Computed values

MnSi on AlGaN2(0001)
functional: DFT (r2SCAN)
interfacial energy: 1.87 J m-2

Co2Si on InGaAs2(001)
functional: DFT (r2SCAN)
interfacial energy: 1.49 J m-2

Ag on InGaP2(001)
functional: DFT (r2SCAN)
interfacial energy: 0.80 J m-2

Yb3Si5 on ZnTe(001)
functional: DFT (r2SCAN)
interfacial energy: 0.49 J m-2

ScGa₂ deposited on CdZnTe₂ (001)
functional: DFT (r2SCAN)
interfacial energy: 0.11 J m-2

TiTe deposited on AlGaSb₂ (001)
functional: DFT (r2SCAN)
interfacial energy: 0.37 J m-2

NbN on GaN(000-1)
functional: DFT (r2SCAN)
interfacial energy: 0.38 J m-2

Fe₂B deposited on ZnO (0001)
functional: DFT (r2SCAN)
interfacial energy: 2.37 J m-2

TaN deposited on AlP (110)
functional: DFT (r2SCAN)
interfacial energy: 0.54 J m-2

Er3Si5 on InGaAs2(001)
functional: DFT (r2SCAN)
interfacial energy: 0.06 J m-2

Pt deposited on AlGaN₂ (10-10)
functional: DFT (r2SCAN)
interfacial energy: 1.23 J m-2

CuS on InAs(001)
functional: DFT (r2SCAN)
interfacial energy: -0.08 J m-2

Hf₃Rh₅ deposited on In₂AsP (001)
functional: DFT (r2SCAN)
interfacial energy: 0.61 J m-2

Ta on AlGaAs2(110)
functional: DFT (r2SCAN)
interfacial energy: 0.61 J m-2

Zn on CdZnTe2(001)
functional: DFT (r2SCAN)
interfacial energy: 0.47 J m-2

MoN deposited on O-terminated diamond (111)
functional: DFT (r2SCAN)
interfacial energy: -3.20 J m-2